{"formula": "BaRuTaO6", "sg": "P312", "xc": "HSE06", "calculated bandgap [eV]": 2.8}
{"formula": "Na1 P2 S6 Sb1", "sg": "No. 4", "xc": "r²SCAN", "calculated bandgap [eV]": 2.5}
{"formula": "Ir1 Ni4 W1", "sg": "No. 216", "xc": "r²SCAN", "calculated bandgap [eV]": 0.0}
{"formula": "ordered Ba0.25Sr0.75", "sg": "No. 166", "xc": "r²SCAN", "calculated bandgap [eV]": 0.0}
{"formula": "Cu1 Hf4 N3", "sg": "No. 166", "xc": "HSE06", "calculated bandgap [eV]": 0.0}
{"formula": "Nb12In3Sn", "sg": "Pmmm", "xc": "r²SCAN", "calculated bandgap [eV]": 0.0}
{"formula": "Bi1 Ir1 Sc4", "sg": "No. 11", "xc": "r²SCAN", "calculated bandgap [eV]": 0.0}
{"formula": "Y5Ge2O12", "sg": "C2/m", "xc": "HSE06", "calculated bandgap [eV]": 0.0}
{"formula": "Ga1 Ir1 Se3", "sg": "No. 62", "xc": "r²SCAN", "calculated bandgap [eV]": 1.6}
{"formula": "Ba1 Sb2 Te4", "sg": "No. 63", "xc": "HSE06", "calculated bandgap [eV]": 0.4}
{"formula": "Co1 Ir1 Si2 V2", "sg": "No. 6", "xc": "HSE06", "calculated bandgap [eV]": 1.1}
{"formula": "clerite (MnSb2S4)", "xc": "r²SCAN", "calculated bandgap [eV]": 1.0, "observed": "MnSb2S4 (phase not stated): band gap 1.0 eV (600 to 750 K, thermal gap, electrical conductivity)"}
{"formula": "NH4In(C2O4)2·2H2O", "sg": "No. 180", "xc": "HSE06", "calculated bandgap [eV]": 5.3}
{"formula": "F6 H1 K1 Ti1", "sg": "No. 1", "xc": "HSE06", "calculated bandgap [eV]": 7.1}
{"formula": "La1 Sb1 Se1", "sg": "No. 129", "xc": "r²SCAN+rVV10", "calculated bandgap [eV]": 0.0}
{"formula": "Sc1 Y1", "sg": "No. 12", "xc": "r²SCAN", "calculated bandgap [eV]": 0.0}
{"formula": "La1 O12 Pd7", "sg": "No. 204", "xc": "HSE06", "calculated bandgap [eV]": 0.0}
{"formula": "As2 Bi2 Pd7 Sn1", "sg": "No. 139", "xc": "HSE06", "calculated bandgap [eV]": 0.0}
{"formula": "Ba2CaBi2", "sg": "P-3m1", "xc": "r²SCAN+rVV10", "calculated bandgap [eV]": 0.4}
{"formula": "red-phase sodium cobalt(II) phosphate", "xc": "r²SCAN+U", "calculated bandgap [eV]": 3.7}
{"formula": "I1 Li3 O4", "sg": "No. 31", "xc": "HSE06", "calculated bandgap [eV]": 4.7}
{"formula": "H3 K1 Mg1 N2", "sg": "No. 62", "xc": "HSE06", "calculated bandgap [eV]": 3.1}
{"formula": "Mg1 Ru1 Si1", "sg": "No. 62", "xc": "HSE06", "calculated bandgap [eV]": 0.0}
{"formula": "Cs3FeSe3", "sg": "Cmce", "xc": "HSE06", "calculated bandgap [eV]": 2.4}
{"formula": "Bi1 F6 Li1 Mn1", "sg": "No. 163", "xc": "HSE06", "calculated bandgap [eV]": 4.9}
{"formula": "Al4 Bi2 O9", "sg": "No. 55", "xc": "GW (G0W0@r²SCAN)", "calculated bandgap [eV]": 4.9}
{"formula": "Au1 Mn1 Sb2", "sg": "No. 6", "xc": "HSE06", "calculated bandgap [eV]": 0.0}
{"formula": "Ag1 Br6 U1", "sg": "No. 162", "xc": "HSE06", "calculated bandgap [eV]": 2.2}
{"formula": "Co4 Cu1 Ga1 S8", "sg": "No. 216", "xc": "GW (G0W0@r²SCAN)", "calculated bandgap [eV]": 1.2}
{"formula": "K1 Te3 Y1 Zn1", "sg": "No. 63", "xc": "HSE06", "calculated bandgap [eV]": 2.1}
{"formula": "Y4CSe2S", "sg": "P2/m", "xc": "HSE06", "calculated bandgap [eV]": 0.0}
{"formula": "C12H12Na2O14Rb2", "sg": "No. 2", "xc": "r²SCAN+rVV10", "calculated bandgap [eV]": 5.1}